Relaxed structures from a DFT study of Ti substituting for Co at the Σ11 (113)[1-10] symmetric tilt grain boundary in fluorite CoSi2

They can include metastable forms and reference structures, such as a clean host or a free molecule. Learned potentials proposed many of the starting structures, and made any amorphous part.

A slab (59 Co, 120 Si and 1 Ti atoms), relaxed in r2SCAN with the first 26 atoms held:
180
Lattice="9.3966 6.233 0 -5.638 6.233 0 0 0 36.9" pbc="T T F"
Si 1.898 6.158 16.86
Si 3.777 12.391 16.86
Si -1.894 6.297 16.988
Si 5.623 6.297 16.988
Co -0.006 2.196 17.152
Co 1.874 8.429 17.152
Si -3.769 4.502 17.34
Si 3.748 4.502 17.34
Si -0.004 4.662 17.339
Si 1.875 10.895 17.339
Co -3.834 6.801 18.39
Co 3.683 6.801 18.39
Co 0.057 6.857 18.439
Co 7.574 6.857 18.439
Si -1.757 2.994 18.504
Si 1.75 2.966 18.503
Si 0.123 9.226 18.504
Si 3.63 9.199 18.503
Si -3.775 4.689 19.567
Si 3.742 4.689 19.567
Si 0.009 4.753 19.599
Si 1.889 10.986 19.599
Si -1.894 6.41 19.857
Si 5.624 6.41 19.857
Si 0.006 0.122 19.954
Si 1.886 6.355 19.954
Si -0.478 3.422 6.383
Si 1.791 9.557 6.49
Co -0.014 5.588 6.823
Co 7.503 5.575 6.849
Si 1.847 1.303 7.209
Si 0.065 7.889 7.221
Si 7.534 7.874 7.214
Si 3.65 8.076 7.244
Ti 1.888 3.82 7.299
Si 1.934 6.301 7.834
Si -1.864 6.119 7.965
Si 5.697 6.149 7.99
Si 9.329 6.198 7.985
Co -1.911 8.399 8.28
Co 5.589 8.395 8.301
Co 0.05 2.241 8.404
Co 1.858 8.441 8.573
Si 3.877 4.444 8.679
Si -3.769 4.374 8.802
Si -0.089 4.493 8.803
Si 1.887 10.678 8.796
Si -1.898 2.707 9.568
Si -0.066 8.955 9.611
Si 3.767 8.981 9.645
Si 1.906 2.684 9.654
Co 1.912 4.985 9.83
Co 3.789 11.268 9.944
Co -1.923 5.003 9.955
Co 5.611 5.017 9.96
Si -1.882 7.274 10.349
Si -0.01 1.058 10.383
Si 1.875 7.227 10.441
Si 5.631 7.292 10.358
Si 0.014 5.569 11.117
Si 7.512 5.584 11.134
Si -3.762 5.575 11.197
Si 3.735 5.567 11.157
Co 1.886 1.604 11.605
Co -0.025 7.81 11.608
Co 3.768 7.819 11.623
Co 7.504 7.832 11.588
Si 1.886 3.902 11.928
Si -1.898 3.878 11.971
Si 5.629 3.866 11.973
Si 3.77 10.115 11.967
Si -0.009 2.164 12.795
Si -1.884 8.389 12.825
Si 1.868 8.393 12.796
Si 5.641 8.392 12.823
Co 0.003 4.473 13.11
Co 1.881 10.699 13.121
Co -3.765 4.448 13.189
Co 3.749 4.45 13.163
Si -3.768 6.719 13.609
Si -0.001 6.718 13.624
Si 3.754 6.712 13.622
Si 7.522 6.721 13.603
Si -1.873 5.025 14.341
Si 1.868 5.027 14.339
Si 5.64 5.022 14.34
Si 3.746 11.264 14.346
Co -0.004 1.05 14.877
Co -1.885 7.263 14.886
Co 1.874 7.28 14.877
Co 5.642 7.257 14.883
Si 3.759 3.317 15.129
Si -0.007 3.358 15.057
Si 5.641 9.542 15.14
Si 1.867 9.589 15.064
Si 1.945 1.595 16.061
Si 3.828 7.828 16.056
Si -0.084 7.851 16.076
Si 7.437 7.85 16.075
Co -1.855 3.931 16.398
Co 1.845 3.88 16.381
Co 5.659 3.93 16.396
Co 3.724 10.112 16.384
Co 1.869 4.016 20.519
Co -1.877 4.077 20.498
Co 5.641 4.078 20.5
Co 3.748 10.25 20.517
Si 1.877 1.738 20.763
Si -0.006 7.999 20.758
Si 3.759 7.971 20.758
Si 7.512 7.999 20.759
Si -0.013 3.452 21.746
Si 3.763 3.46 21.745
Si 1.868 9.688 21.746
Si 5.643 9.691 21.742
Co -1.882 7.416 21.931
Co 1.878 7.413 21.946
Co 5.636 7.413 21.931
Co -0.005 1.179 21.952
Si -1.888 5.17 22.519
Si 1.879 5.162 22.513
Si 5.631 5.17 22.522
Si 3.752 11.396 22.51
Si 3.761 6.847 23.204
Si -3.758 6.853 23.214
Si -0.004 6.856 23.212
Si 7.508 6.858 23.221
Co -3.769 4.592 23.718
Co 0.001 4.597 23.702
Co 3.755 4.596 23.728
Co 1.875 10.835 23.71
Si -0.012 2.299 24.017
Si -1.893 8.526 24.029
Si 1.878 8.535 24.005
Si 5.627 8.52 24.028
Si -1.875 4.011 24.873
Si 1.87 4.006 24.895
Si 5.64 4.032 24.899
Si 3.748 10.243 24.887
Co 1.839 1.72 25.239
Co 3.727 7.936 25.222
Co 0.022 7.978 25.221
Co 7.526 7.964 25.242
Si -3.779 5.711 25.701
Si 0.025 5.726 25.675
Si 3.752 5.698 25.726
Si 7.535 5.72 25.691
Si -1.884 7.371 26.37
Si 5.628 7.407 26.43
Si -0.018 1.169 26.506
Si 1.861 7.41 26.499
Co -1.828 5.147 26.869
Co 1.844 5.14 26.94
Co 5.679 5.172 26.937
Co 3.721 11.358 26.945
Si -1.872 2.87 27.234
Si 0.043 9.111 27.217
Si 3.696 9.062 27.169
Si 1.803 2.852 27.258
Si -3.677 4.648 28.02
Si -0.021 4.527 28.138
Si 3.772 4.563 28.075
Co -1.881 8.547 28.249
Si 1.81 10.783 28.174
Co 5.571 8.631 28.34
Co -0.056 2.276 28.58
Co 1.873 8.532 28.578
Si 0.04 0.058 28.93
Si -1.825 6.307 28.913
Si 1.963 6.281 28.868
Si 5.641 6.369 28.907
Co 3.788 10.209 29.233
Si 1.984 1.792 29.607
Si -0.109 8.091 29.561
Si 7.388 8.057 29.579
Si 3.789 7.93 29.684
Co -3.73 5.728 29.964
Co 3.786 5.678 30.02
Si 3.726 3.405 30.362
Si 5.818 9.773 30.392

A slab (59 Co, 120 Si and 1 Ti atoms, net moment 1.4 μB), relaxed in r2SCAN with the first 26 atoms held:
180
Lattice="9.3966 6.233 0 -5.638 6.233 0 0 0 36.9" pbc="T T F"
Si 1.898 6.158 16.86
Si 3.777 12.391 16.86
Si -1.894 6.297 16.988
Si 5.623 6.297 16.988
Co -0.006 2.196 17.152
Co 1.874 8.429 17.152
Si -3.769 4.502 17.34
Si 3.748 4.502 17.34
Si -0.004 4.662 17.339
Si 1.875 10.895 17.339
Co -3.834 6.801 18.39
Co 3.683 6.801 18.39
Co 0.057 6.857 18.439
Co 7.574 6.857 18.439
Si -1.757 2.994 18.504
Si 1.75 2.966 18.503
Si 0.123 9.226 18.504
Si 3.63 9.199 18.503
Si -3.775 4.689 19.567
Si 3.742 4.689 19.567
Si 0.009 4.753 19.599
Si 1.889 10.986 19.599
Si -1.894 6.41 19.857
Si 5.624 6.41 19.857
Si 0.006 0.122 19.954
Si 1.886 6.355 19.954
Si -0.479 3.422 6.382
Si 1.791 9.557 6.49
Co -0.014 5.588 6.823
Co 7.503 5.575 6.848
Si 1.847 1.303 7.209
Si 0.065 7.888 7.221
Si 7.534 7.874 7.213
Si 3.65 8.076 7.244
Ti 1.887 3.82 7.299
Si 1.934 6.3 7.834
Si -1.863 6.119 7.965
Si 5.697 6.15 7.99
Si 9.329 6.198 7.985
Co -1.91 8.399 8.28
Co 5.589 8.395 8.301
Co 0.05 2.241 8.404
Co 1.858 8.441 8.573
Si 3.877 4.444 8.679
Si -3.769 4.374 8.802
Si -0.089 4.493 8.804
Si 1.887 10.677 8.796
Si -1.897 2.707 9.568
Si -0.065 8.955 9.611
Si 3.767 8.981 9.645
Si 1.906 2.684 9.653
Co 1.912 4.986 9.83
Co 3.789 11.268 9.944
Co -1.923 5.003 9.955
Co 5.611 5.017 9.959
Si -1.882 7.273 10.349
Si -0.01 1.058 10.383
Si 1.875 7.227 10.441
Si 5.631 7.292 10.358
Si 0.014 5.569 11.117
Si 7.512 5.584 11.134
Si -3.762 5.575 11.197
Si 3.735 5.567 11.157
Co 1.886 1.604 11.605
Co -0.025 7.809 11.608
Co 3.768 7.819 11.623
Co 7.504 7.832 11.588
Si 1.886 3.902 11.928
Si -1.898 3.878 11.971
Si 5.629 3.866 11.973
Si 3.77 10.115 11.967
Si -0.009 2.164 12.795
Si -1.884 8.389 12.825
Si 1.868 8.393 12.796
Si 5.641 8.392 12.823
Co 0.003 4.473 13.11
Co 1.881 10.699 13.121
Co -3.765 4.448 13.189
Co 3.749 4.45 13.163
Si -3.768 6.719 13.609
Si -0.001 6.718 13.624
Si 3.754 6.712 13.622
Si 7.522 6.721 13.603
Si -1.873 5.025 14.341
Si 1.868 5.027 14.339
Si 5.64 5.022 14.34
Si 3.746 11.264 14.346
Co -0.004 1.05 14.877
Co -1.885 7.263 14.886
Co 1.874 7.28 14.877
Co 5.642 7.257 14.883
Si 3.759 3.317 15.129
Si -0.007 3.358 15.057
Si 5.641 9.542 15.14
Si 1.867 9.589 15.064
Si 1.945 1.595 16.061
Si 3.828 7.828 16.056
Si -0.083 7.851 16.076
Si 7.437 7.85 16.075
Co -1.855 3.931 16.398
Co 1.845 3.88 16.381
Co 5.659 3.93 16.396
Co 3.724 10.112 16.384
Co 1.869 4.016 20.519
Co -1.877 4.077 20.498
Co 5.641 4.078 20.5
Co 3.748 10.25 20.517
Si 1.877 1.738 20.763
Si -0.006 7.999 20.758
Si 3.759 7.971 20.758
Si 7.512 7.999 20.759
Si -0.013 3.452 21.746
Si 3.763 3.46 21.745
Si 1.868 9.688 21.746
Si 5.643 9.691 21.742
Co -1.882 7.416 21.931
Co 1.878 7.413 21.946
Co 5.636 7.413 21.931
Co -0.005 1.179 21.952
Si -1.888 5.17 22.519
Si 1.879 5.162 22.513
Si 5.631 5.17 22.522
Si 3.752 11.396 22.51
Si 3.761 6.847 23.204
Si -3.758 6.853 23.214
Si -0.004 6.856 23.212
Si 7.508 6.858 23.221
Co -3.769 4.592 23.718
Co 0.001 4.597 23.702
Co 3.755 4.596 23.728
Co 1.875 10.835 23.71
Si -0.012 2.299 24.017
Si -1.893 8.526 24.029
Si 1.878 8.535 24.005
Si 5.627 8.519 24.028
Si -1.875 4.011 24.873
Si 1.87 4.006 24.895
Si 5.64 4.032 24.899
Si 3.748 10.243 24.887
Co 1.839 1.72 25.239
Co 3.727 7.936 25.222
Co 0.022 7.978 25.221
Co 7.526 7.964 25.242
Si -3.779 5.711 25.701
Si 0.025 5.726 25.675
Si 3.752 5.698 25.726
Si 7.535 5.72 25.691
Si -1.884 7.371 26.369
Si 5.628 7.407 26.43
Si -0.018 1.169 26.506
Si 1.861 7.41 26.499
Co -1.828 5.147 26.869
Co 1.844 5.14 26.941
Co 5.679 5.172 26.937
Co 3.721 11.358 26.945
Si -1.872 2.87 27.234
Si 0.043 9.111 27.217
Si 3.696 9.062 27.169
Si 1.803 2.852 27.258
Si -3.678 4.648 28.02
Si -0.021 4.527 28.138
Si 3.772 4.563 28.076
Co -1.882 8.547 28.249
Si 1.81 10.783 28.174
Co 5.571 8.631 28.34
Co -0.056 2.276 28.58
Co 1.873 8.532 28.578
Si 0.04 0.058 28.93
Si -1.825 6.307 28.913
Si 1.963 6.281 28.867
Si 5.641 6.369 28.907
Co 3.788 10.209 29.233
Si 1.984 1.792 29.607
Si -0.11 8.091 29.561
Si 7.387 8.057 29.579
Si 3.789 7.93 29.684
Co -3.73 5.728 29.964
Co 3.786 5.678 30.02
Si 3.726 3.405 30.362
Si 5.818 9.773 30.392

A slab (60 Co and 120 Si atoms, net moment 1.7 μB), relaxed in r2SCAN with the first 26 atoms held:
180
Lattice="9.3966 6.233 0 -5.638 6.233 0 0 0 36.9" pbc="T T F"
Si 1.898 6.158 16.86
Si 3.777 12.391 16.86
Si -1.894 6.297 16.988
Si 5.623 6.297 16.988
Co -0.006 2.196 17.152
Co 1.874 8.429 17.152
Si -3.769 4.502 17.34
Si 3.748 4.502 17.34
Si -0.004 4.662 17.339
Si 1.875 10.895 17.339
Co -3.834 6.801 18.39
Co 3.683 6.801 18.39
Co 0.057 6.857 18.439
Co 7.574 6.857 18.439
Si -1.757 2.994 18.504
Si 1.75 2.966 18.503
Si 0.123 9.226 18.504
Si 3.63 9.199 18.503
Si -3.775 4.689 19.567
Si 3.742 4.689 19.567
Si 0.009 4.753 19.599
Si 1.889 10.986 19.599
Si -1.894 6.41 19.857
Si 5.624 6.41 19.857
Si 0.006 0.122 19.954
Si 1.886 6.355 19.954
Si -0.246 3.421 6.475
Si 1.818 9.524 6.484
Co 7.547 5.554 6.846
Co 0.01 5.587 6.886
Si 0.077 7.879 7.234
Si 7.604 7.863 7.201
Si 1.844 1.507 7.307
Si 3.673 7.997 7.252
Co 1.822 3.83 7.615
Si -1.856 6.127 7.947
Si 1.94 6.193 7.853
Si 5.734 6.156 7.969
Si 3.752 12.435 7.966
Co -1.919 8.399 8.299
Co 5.636 8.392 8.263
Co 0.046 2.236 8.488
Co 1.891 8.394 8.569
Si -3.759 4.388 8.733
Si 3.809 4.399 8.685
Si -0.07 4.49 8.835
Si 1.895 10.646 8.777
Si -1.912 2.722 9.577
Si -0.044 8.945 9.593
Si 3.808 8.965 9.617
Si 1.908 2.697 9.696
Co 1.912 4.983 9.905
Co 5.6 5.01 9.901
Co 3.791 11.246 9.928
Co -1.938 5.018 9.955
Si 5.634 7.285 10.335
Si -0.007 1.027 10.416
Si -1.881 7.278 10.354
Si 1.879 7.219 10.457
Si -0.003 5.574 11.134
Si 7.504 5.573 11.111
Si -3.775 5.576 11.188
Si 3.755 5.568 11.163
Co 1.89 1.588 11.636
Co -0.023 7.817 11.605
Co 3.78 7.823 11.615
Co 7.496 7.821 11.584
Si 5.624 3.874 11.95
Si -1.898 3.873 11.968
Si 1.889 3.888 11.966
Si 3.768 10.111 11.96
Si -0.015 2.16 12.799
Si -1.877 8.393 12.831
Si 1.874 8.394 12.793
Si 5.643 8.392 12.825
Co -0.002 4.468 13.116
Co 1.872 10.703 13.103
Co -3.765 4.448 13.182
Co 3.758 4.455 13.17
Si -3.769 6.709 13.632
Si -0.001 6.718 13.622
Si 3.756 6.716 13.619
Si 7.519 6.72 13.604
Si -1.875 5.025 14.346
Si 1.869 5.029 14.344
Si 5.644 5.024 14.342
Si 3.739 11.259 14.34
Co -0.01 1.048 14.878
Co -1.882 7.263 14.889
Co 1.877 7.282 14.873
Co 5.641 7.26 14.883
Si 3.762 3.317 15.132
Si -0.01 3.357 15.061
Si 5.641 9.544 15.137
Si 1.869 9.592 15.056
Si 1.945 1.595 16.062
Si 3.827 7.828 16.056
Si 7.434 7.85 16.079
Si -0.081 7.851 16.075
Co -1.857 3.93 16.399
Co 1.845 3.88 16.381
Co 5.661 3.93 16.397
Co 3.724 10.113 16.381
Co 1.869 4.016 20.518
Co -1.876 4.077 20.498
Co 5.641 4.078 20.5
Co 3.748 10.25 20.517
Si 1.877 1.738 20.764
Si -0.006 7.999 20.758
Si 3.759 7.971 20.758
Si 7.512 7.999 20.759
Si -0.013 3.452 21.746
Si 3.763 3.46 21.745
Si 1.868 9.688 21.747
Si 5.643 9.691 21.742
Co -1.881 7.416 21.932
Co 1.878 7.413 21.946
Co 5.636 7.414 21.93
Co -0.005 1.179 21.952
Si -1.888 5.17 22.518
Si 1.879 5.162 22.513
Si 5.631 5.171 22.522
Si 3.752 11.396 22.51
Si 3.761 6.847 23.203
Si -3.758 6.853 23.214
Si -0.004 6.856 23.212
Si 7.509 6.859 23.22
Co -3.768 4.592 23.718
Co 0.001 4.597 23.702
Co 3.755 4.596 23.728
Co 1.875 10.835 23.71
Si -0.012 2.299 24.017
Si -1.893 8.526 24.029
Si 1.878 8.536 24.005
Si 5.628 8.52 24.028
Si -1.875 4.011 24.873
Si 1.87 4.006 24.896
Si 5.64 4.032 24.899
Si 3.748 10.243 24.886
Co 1.839 1.721 25.239
Co 3.728 7.936 25.221
Co 0.022 7.978 25.221
Co 7.526 7.964 25.242
Si -3.779 5.711 25.701
Si 0.025 5.726 25.675
Si 3.752 5.698 25.726
Si 7.536 5.72 25.691
Si -1.884 7.371 26.369
Si 5.628 7.407 26.43
Si -0.018 1.169 26.506
Si 1.861 7.41 26.499
Co -1.828 5.147 26.869
Co 1.844 5.14 26.94
Co 5.679 5.172 26.937
Co 3.721 11.358 26.945
Si -1.872 2.869 27.234
Si 0.043 9.111 27.217
Si 3.696 9.062 27.169
Si 1.803 2.852 27.259
Si -3.677 4.648 28.02
Si -0.021 4.527 28.138
Si 3.772 4.563 28.075
Co -1.882 8.546 28.249
Si 1.81 10.782 28.174
Co 5.571 8.631 28.34
Co -0.056 2.276 28.58
Co 1.873 8.532 28.578
Si 0.04 0.058 28.93
Si -1.825 6.307 28.913
Si 1.964 6.281 28.867
Si 5.641 6.369 28.907
Co 3.789 10.209 29.233
Si 1.984 1.792 29.607
Si -0.11 8.092 29.561
Si 7.388 8.056 29.579
Si 3.789 7.93 29.684
Co -3.73 5.728 29.964
Co 3.786 5.677 30.02
Si 3.726 3.405 30.361
Si 5.818 9.773 30.392
